HSE06 ΔSCF on r2SCAN geometries gives C on O's site next to Ti on Hf's site in HfZrO4 (Pc) (polar orthorhombic phase, Hf and Zr in alternate (001) planes, charge +2, on the O site with 2 Hf at 2.04 to 2.13 Å and 1 Zr at 2.17 Å, atom: C with 2 O at 1.46 to 1.48 Å, 1 Ti at 1.98 Å and 1 Hf at 2.32 Å, part of the defect) (remark: such values missed their lab check) a C 1s XPS chemical shift vs. C on the O site (q = -2) of 5.75 eV. r2SCAN+rVV10 predicts that the reaction Si-O + NH3 → Si-NH2 + H-O of one molecule with one Si-O bond in ZrSiO4 in the amorphous state (in the final state of the reaction at Si in 4-fold O coordination, cleaving a typical 1.64 Å bond to O that linked 2 Si at an angle of 120°) (remark: a learned potential made the glass; other bonds change too) has a QTAIM charge of the attacked Si center of 3.21 e, a q_Bader(leaving O) of -1.46 e, a net Bader charge on the reacting molecule's N of -1.70 e and an AIM charge on the hydrogen atom being transferred of 0.65 e. PBE0-D3(BJ) on r2SCAN+rVV10 geometries predicts that the reaction Ti-O + CH3OH → Ti-OCH3 + H-O of one molecule with one Ti-O bond in TiO2 in the amorphous state (for one representative 1.95 Å Ti–O bond, attacked Ti coordinated by 6 O, leaving O by 3 Ti, at 107° and 135° to the breaking bond) (remark: a learned potential made the glass; the attacked bond doesn't fully break) has a computed supercell band gap at Γ in the product state of 4.93 eV. DFT-LDA gives chromium-doped Hf0.5Zr0.5O2 in the polar Pca2_1 phase, Cr on 12.5% of cation sites with compensating V_O on 3.12% of O sites (zero stress, single Hf14Zr14Cr4O62 SQS, homogeneous polarization switching via the tetragonal phase) (remark: not checked against measurements; the tetragonal structure is distorted) a ΔE between final and initial polarization states, E_final − E_initial, with dopants kept on their original sites of 19.9 meV per formula unit. r2SCAN+rVV10//rev-vdW-DF2 predicts that the reaction Ru(C6H6)* → Ru* + C6H6* on Al-terminated RuAl(100) precovered with 9.3 Al per nm² (1.07 nm² cell) (remark: the same calculation in rev-vdW-DF2 missed its lab check on clean surfaces' barriers; only an estimate, as no saddle converged; it binds differently on the clean surface; the clean surface's value is doubtful) has a difference in gas-referenced transition-state energy between the covered and clean surfaces (covered − clean) of -2.19 eV. a mean-field microkinetic model on optB88-vdW//rev-vdW-DF2 (worse than guessing on published processes) predicts that thermal-mode ALD of WSi2, step 1 WCl5, step 2 SiHCl3, step 3 H2, on the Si-terminated tetragonal WSi2(112) growth surface (doses: 10 Pa for 2 s then 100 Pa for 10 s then 100 Pa for 10 s, with 5 s purges) (remark: this model missed its lab check; some by-products' volatility is assumed; saturation is unsure, as dense layers rebuild the surface; no growth of WSi2; that may be false, as this functional puts deposition too far uphill) has a net Si loading per cycle at T = 300 °C of -0.0090 atoms/nm². HSE06 at r2SCAN's lattice predicts that a beryllium substitutional on boron neighboring a silicon substitutional on boron (Be_B–Si_B) in c-BN (charge 0, Cs symmetry, atom: the defect's Be, with 4 N as neighbours) has a highest single-atom vibrational wavenumber with all other atoms frozen of 891 cm-1. r2SCAN+rVV10 gives an m-ZrO2 (111) slab in vacuum (P21/c, 6 cation layers) (clean surfaces, 2 Gd substituting for Zr and 1 O vacancy per 49 Å² cell, dopants in the surface cation layer) (remark: this method missed its lab check) an E_seg relative to the slab center (negative favors segregation) of -0.971 eV per Gd. PBE0-D3(BJ) on r2SCAN+rVV10 geometries predicts that the reaction Sr-O + HF → Sr-F + H-O of one molecule with one Sr-O bond in SrTiO3 in the amorphous state (site-averaged over 3 representative bonds) (remark: the same calculation in r2SCAN+rVV10 missed its lab check on reaction energies; a learned potential made the glass; the search is unsure in glasses with a metal; at some sites the attacked bond doesn't fully break) has a product-state energy with the free molecule plus empty glass as the zero of energy (negative = more stable) of -0.85 eV. harmonic transition-state theory on optB88-vdW//rev-vdW-DF2 gives the reaction RhCp(CO)2* + O* → RhCp(CO)* + CO2* on Rh(100) (remark: the same calculation in rev-vdW-DF2 missed its lab check on barriers; a ligand is bound by another atom than usual; an adsorbate's ring lies on the surface, and has nearly left its metal; only an estimate, as no saddle converged) a log10 of the reverse reaction rate per site in s⁻¹ at unit coverages and 300 °C of 5.9. r2SCAN+rVV10 gives polar orthorhombic (Pca21) ZrO2 ((101) film at -3% biaxial strain, uniform polarization reversal through the tetragonal structure) a cell volume per cation at the saddle point of 33.85 Å^3 and a computed band-gap energy (at the transition state) of 4.63 eV. LAK on r2SCAN geometries gives an O atom (bonded to 3 Ga; 3.44 Å from the defect) at an O vacancy (charge +2; the missing O was bonded to 3 Ga; nearest metals Ga at 1.9 Å, Ga at 2.4 Å, Ga at 2.7 Å, Ga at 3.0 Å and Ga at 3.2 Å) in Ga2O3 in the amorphous state (remark: such values missed their lab check; a learned potential made the glass) a C_Q(¹⁷O) of 5.73 MHz. r2SCAN+rVV10//rev-vdW-DF2 gives the reaction Ni(dmap)2* → Ni(dmap)* + dmap* on Ni/Si-terminated NiSi(111) (dmap: 1-dimethylamino-2-propoxide) (remark: the same calculation in rev-vdW-DF2 missed its lab check) an Ea from the adsorbed reactant of 0.39 eV and an ETS relative to the gas-phase reactant of -4.68 eV. HISS gives interstitial H near the interface of pseudomorphic Si on Si0.75Ge0.25(001) (2.7 Å into the Si0.75Ge0.25 from interface 1, bonded to 2 Si at charge +1, bonded to 1 Si at charge -1, Fermi level at the VBM of Si0.75Ge0.25, against H2 molecules) (remark: one site in one model; not checked against measurements) a ΔHf (q = +1) of 0.86 eV, a ΔHf (q = 0) of 1.82 eV and a ΔHf (q = -1) of 2.52 eV. r2SCAN+rVV10 predicts that a metal-ferroelectric-metal stack of (001)-oriented P4mm PbTiO3 and Cu(001) electrodes at zero bias (16 cation planes thick, ending in TiO2 below and PbO above, fcc Cu strained to fit the film, abrupt single-domain model, polarized toward the top interface, reached by spontaneous reversal from the opposite polarity, at the interface that the polarization points toward) (remark: not checked against measurements; the electrode is strained by up to 8.7%; the film reconstructed here) has a vertical distance between the outermost film cations and the electrode's surface plane of 2.47 Å, a Δz_buckling (first electrode layer) of 0.20 Å, a Bader charge summed over the near half of the electrode, per interface area of -0.78 e/nm², a ⟨q_Bader⟩ of the film's outermost O atoms of -1.18 e and a largest outward offset of the film's O from its terminal cation layer of -0.36 Å. ωB97M-V//r2SCAN+rVV10 gives the reaction O-H* + AlMe3 → O-AlMe2* + CH4 (first ligand exchange) on α-quartz SiO2(0001) at a geminal silanol density of 9.7 nm⁻² (1.44 nm² surface cell) (remark: not checked against measurements) a pre-reaction adsorption energy, negative when bound of -0.99 eV, a reaction energy ΔE, separated reactants → separated products of -1.95 eV, a reaction energy from separated reactants to separated products, best site found of -2.83 eV, a reaction energy to the adsorbed product state, referenced to the separated reactants, before desorption of -2.15 eV and a desorption energy of the gas-phase product of 0.19 eV. rev-vdW-DF2//r2SCAN+rVV10 predicts that the reaction Y* + 3 F* + 3 Si(CH3)3(OCH3)(g) → Y vacancy + Y(OCH3)3(g) + 3 SiF(CH3)3(g) at a top Y atom (originally bonded to 3 O and 3 F) on fluorinated (111) surface of cubic bixbyite Y2O3, 3.1 F atoms/nm² (1.94 nm² surface cell) (remark: r2SCAN+rVV10 missed its lab check on which materials etch) has an overall reaction energy per removed atom of 8.05 eV. r2SCAN ΔSCF on r2SCAN+rVV10 geometries gives a surface O atom (bonded to 2 Hf, and to Mo of the adsorbate; 0.1 Å above the adsorbate-free surface's top heavy atom) beside reacted MoF6 (split into F5Mo (on Hf and O) and F (on Hf)) on (001) facet of monoclinic-phase HfO2, fluorinated to 7.6 bridging F per nm² (0.95 nm⁻² coverage) (remark: its lab check passed, but had no case like this; one of several forms of this termination; the surface is metastable, as it has a lower form; other products may be lower) an O 1s core ionization energy (relative to the vacuum level of the surface with no adsorbate, calibrated using one experimental peak) of 537.92 eV, an EB(O 1s) − EB(substrate O 1s) of 1.48 eV, an O 1s core-level shift excluding final-state screening, relative to the same line of the substrate of 1.49 eV and a screening component of the substrate-referenced oxygen 1s binding-energy shift of -0.01 eV. r²SCAN gives migration of the boron interstitial in Hf (P6_3/mmc, #194) ((001) in-plane diffusion, highest-lying saddle configuration, boron neighboured by 6 Hf) a B Bader charge of -2.04 e and a volume of the B atom's Bader basin of 15.8 Å^3. RPBE gives the C40 VSi2(0001) / 7 atomic planes of N-terminated rock-salt TiN(111) / C40 VSi2(0001) junction (listed from the bottom up, matched at 3:7:3 surface cells, strained by up to 0.6%, each crystal's close-packed rows turned from the last one's by 18° then 18°) (remark: the same calculation in r2SCAN missed its lab check; an idealized interface; a lower structure may exist) a work of adhesion between the lower VSi2 and the TiN of 1.98 J m⁻². r²SCAN gives an interstitial Ge atom in sp²-bonded a-BN (charge 0 e, most stable site in each amorphous cell, cell-averaged) (remark: the glass is a bond-switching model; the guest binds to a flaw of the glass in some cells) a net Bader charge of Ge of 0.83 e and a spin moment of the whole cell (N↑ − N↓) of 0.0 μ_B. r²SCAN predicts that a free-standing [100] NW (diameter 0.47 nm) of Al-Hf compound Al3Hf (I4/mmm, #139) (D022, Al3Hf per repeat unit, i.e. 4 atoms) has a broken-bond fraction of the ideal bulk-truncated structure (bulk bonds ≤ 3.33 Å) of 58 % and a fraction of atoms with CN < CN_bulk in the ideal bulk-truncated structure of 100 %. harmonic transition-state theory on optB88-vdW//rev-vdW-DF2 predicts that SiF3I* → SiF3* + I* on Co/Si-terminated CoSi2(110) (remark: the same calculation in rev-vdW-DF2 missed its lab check on barriers) has a log10(kf/s⁻¹) at 200 °C of 9.0, a log10(kf/s⁻¹) at 300 °C of 9.6, a log10(kf/s⁻¹) at 400 °C of 10.0, a log10 of the reverse reaction rate per site in s⁻¹ at unit coverages and 300 °C of -0.1 and a common logarithm of the reaction probability per molecule striking the surface from the gas at 300 °C of -1.8. PBEsol ΔSCF on HSE06 geometries gives a Zr atom (bonded to 5 O at 2.02 to 2.13 Å; 3.6 Å from the defect's centre; 0.8 Å into the amorphous ZrO2 from the interface) at an O vacancy (charge 0; 4.1 Å into the amorphous ZrO2 from the interface) in a stack of a-ZrO2-coated a-Al2O3 (remark: atoms' shifts narrowly missed their lab check; one small model of the interface; includes a wider rearrangement of the stack) a change in the same atom's Zr 3d binding energy on introducing the defect of -0.43 eV, a Zr 3d ΔBE, initial-state part (with defect minus without, same atom) of 0.30 eV and a final-state relaxation contribution to the Zr 3d BE shift vs. the same atom with no defect of -0.73 eV.